Ga2Au2MgBa [P-3m1, trigonal] | r²SCAN | intrinsic resistivity at 300 K: 20.3 μΩ cm
InAuCo [Imma, orthorhombic] | HSE06 | calculated band gap: 0.00 eV
ordered ZnAl0.5Ga1.5O4 [R-3m, rhombohedral] | HSE06 | calculated minimum direct energy gap: 4.881 eV
Cs2PoBr2Cl4 [I4/mmm] | PBEsol | polycrystalline P-wave velocity: 2.098 km s⁻¹ | shear sound speed (polycrystalline): 1.186 km s⁻¹ | Debye temperature from elastic constants: 121.4 K